Calculated properties

formula; symmetry; case; method; computed direct band gap [eV]
Cd3HgZn2Te6; P3m1; at 1.5 GPa; hybrid DFT (HSE06); 1.172
β-silver aluminate; -; -1.2% biaxial strain in the (001) plane; HISS+SOC; 3.429
PdCsCl3; C2/m; on the lattice of CsPdBr3; DFT (r2SCAN); 1.790
Mg4CdS4Se; I-4m2; -1.5% biaxial strain in the (110) plane; DFT-PBEsol; 2.473
Zn3Hg2S3Te2; R3m; -; HISS; 0.341
InBNP; R3m; -; HSEsol; 0.897
ZnMg3Si2O8; R-3m; -; TASK; 5.819
Sc2InAl3N6; P3m1; -; DD-RSH-CAM; 3.771